Crystal & Symmetry & observed & Theory & Double refraction & Refractive index \\
\hline
Ba3NiO4 & R3c & - & HSE06, on the structure from r²SCAN, of the electrons alone, at long wavelengths & 0.069 & 1.979 \\
HfYF₇ & No. 4 & - & r²SCAN0, of the electrons alone, at long wavelengths & 0.010 & 1.439 \\
Nb₄ZnLi₂O₁₂ & No. 1 & - & r²SCAN, of the electrons alone, at long wavelengths & 0.060 & 2.247 \\
dolomite-type SrSnB₂O₆ & - & - & r²SCANh, of the electrons alone, at long wavelengths & 0.108 & 1.710 \\
BeHg₂Te₃ & No. 44 & - & r²SCAN, of the electrons alone, at long wavelengths & 0.022 & 3.312 \\
Cd3BeSe4 & I-42m & - & r²SCAN, of the electrons alone, at long wavelengths & 0.027 & 2.518 \\
MoV₃O₆ & No. 146 & - & HSE06, on the structure from r²SCAN+U+rVV10, of the electrons alone, at long wavelengths & 0.090 & 2.592 \\
beta-magnesium silicide & - & refractive index 4 (at 550 nm, approximate value) & r²SCAN, of the electrons alone, at long wavelengths & 0.000 & 3.567 \\